Simulation summary

amorphous phase of LaAlO<sub>3</sub>, reaction Al-O + H2 → Al-H + H-O of one molecule with one Al-O bond, representative Al–O bond of 1.81 Å, attacked Al 5-coordinated by O, leaving O bonded to 2 Al and 1 La at 114° and 125° to the bond, reactant complex with the molecule alongside / r2SCAN+rVV10 (remark: a learned potential made the glass; other bonds change too) / distance from the attacked Al to the leaving O: 1.81 Å / distance from the attacked Al to the molecule's attacking H: 2.23 Å / distance from the molecule's attacking H to the transferred H: 0.76 Å / distance from the leaving O to the transferred H: 3.06 Å